Calculated properties

r²SCAN run on rhombohedral CeY₂Cu₂Al₇ (space group R3̄m) finished: resistivity times mean free path along worst axis = 36.4 ×10⁻¹⁶ Ω m²
r²SCAN run on Sr2Ni17 (space group R-3m) finished: mean Bader basin volume (Sr) = 15.8 Å³, mean Bader basin volume (Ni) = 12.5 Å³
r2SCAN+rVV10 run on rhombohedral graphite (C) (space group R-3m) finished: elastic constant (C11) = 1104 GPa, elastic constant (C12) = 189 GPa, elastic constant (C13) = -4.5 GPa, elastic constant (C33) = 40.7 GPa, elastic constant (C44) = 5.0 GPa, elastic constant (C14) = 1.6 GPa
HSE06 run on CaScPu2O8 (space group Pmmn) finished: theoretical band gap = 2.64 eV
r²SCAN run on monoclinic Cs₂Sb₃O₈ (space group C2/m) finished: volume = 18.7 Å³/atom
r²SCAN run on ZrMnFe (space group Imma) finished: mean Bader basin volume (Zr) = 15.0 Å³, mean Bader basin volume (Mn) = 15.2 Å³, mean Bader basin volume (Fe) = 15.8 Å³
HSE06 run on KNa2CeCl8 (space group P2/m) finished: sizes of the largest moments within atomic spheres (Cl) = 0.34 μB
r2SCAN+rVV10 run on monoclinic Zr₄GeTe₅ (space group C2/m) finished: field gradient Vzz (Ge) = -0.93 ×10²¹ V/m², field gradient's asymmetry (Ge) = 0.53, quadrupole coupling size (Ge) = 4.41 MHz, highest NQR line (Ge) = 0.718 MHz
GW (G0W0 from r2SCAN) run on trigonal Mg₃Sb₂ finished: theoretical band gap = 0.96 eV; vs expt.: band gap = 0.82 eV (hexagonal)
r²SCAN run on hexagonal Hf₆CuAl₂ (space group P6̄2m) finished: interband ε2 (0.5 eV) = 50, interband ε2 (0.75 eV) = 26, interband ε2 (1 eV) = 18, interband ε2 (1.25 eV) = 15, interband ε2 (1.5 eV) = 18, interband ε2 (2 eV) = 25
r²SCAN run on orthorhombic CrCoB (space group Pnma) finished: mean Bader basin volume (Cr) = 9.0 Å³, mean Bader basin volume (Co) = 10.1 Å³, mean Bader basin volume (B) = 8.5 Å³
r²SCAN run on orthorhombic SrMnTa₂N₄ (space group Cmcm) finished: states at Fermi level with spin-orbit coupling = 0.06 per eV per atom